Simulation summary

We ran AM05 on ZnHg₄Te₅ [I4̄m2] (biaxial ε_∥ = +1.5%, (110) plane) and found that its E_strained − E_unstrained is 1.890 meV per atom and its average in-plane stress (tensile positive) is 0.606 GPa. We ran DFT (PBE) on Ca₃SiO [Imma] (biaxial ε_∥ = -1%, (001) plane) and found that its E_strained − E_unstrained is 1.930 meV per atom and its average in-plane stress (tensile positive) is -1.376 GPa. We ran r2SCAN meta-GGA on a sheet of NiSe (+1% biaxial strain in its plane) and found that its computed band gap E_g is 0.00 eV. When NiCu2Li [P4/mmm] is calculated with DFT (PBEsol), the density of states N(E) averaged over approximately E_F ± 0.2 eV is 0.475 states/eV per atom and the mean magnitude of the group velocity on the Fermi surface is 4.940 10⁵ m/s.